Calculated properties

crystal & space group & theory & remark & In$_{4}$Ga$_{2}$Se$_{3}$S$_{3}$–In$_{4}$Al$_{2}$Se$_{3}$S$_{3}$ mixing energy (Cm endmembers as reference) [meV atom⁻¹] \\
\hline
In$_{4}$AlGaSe$_{3}$S$_{3}$ & #8 & r2SCAN+D3(BJ) & doubtful: it includes the strain energy of another functional's geometry & -8.798 \\